ordered RhTeI0.5Br0.5 [Cm, #8] by r2SCAN+rVV10 (remark: without LO-TO splitting) => ω_max(Γ) 234 cm^-1
barium sulfide (BaS2) [C2/c, #15], holes by HSE06 + SOC => largest ratio of power factor to scattering time at room temperature 17 ×10¹⁰ W/(m K² s), largest ratio of power factor to scattering time at 600 K 35 ×10¹⁰ W/(m K² s), largest ratio of power factor to scattering time at 900 K 44 ×10¹⁰ W/(m K² s)
samarium iridium silicide (SmIrSi3) [I4mm, #107], holes by r2SCAN + SOC (remark: The undoped crystal's own electrons and holes change the coefficient by 10 μV/K or more up to 10²¹ per cm³ at 300 K, up to 10²¹ at 600 K and up to 10²¹ at 900 K, and the second set's often at heavier doping and lower temperature too. Those values hang on the overlap, and on giving electrons and holes the same relaxation time. In the DFT code and without spin-orbit coupling, HSE06 gives these bands no gap) => thermopower at 900 K for a doping level of 1e+18 cm⁻³ 5 μV K⁻¹, thermopower at 900 K for a doping level of 1e+19 cm⁻³ 5 μV K⁻¹, thermopower at 900 K for a doping level of 1e+20 cm⁻³ 6 μV K⁻¹, thermopower at 900 K for a doping level of 1e+21 cm⁻³ 7 μV K⁻¹
Ba4As2Se [Fd-3m], at 300 K by r2SCAN+rVV10 => percentage ratio of third-order to harmonic forces under classical thermal sampling 22, percentage contribution of four-phonon processes to the scattering of heat-carrying phonons 7, wave-like tunneling share of κ_L in percent 8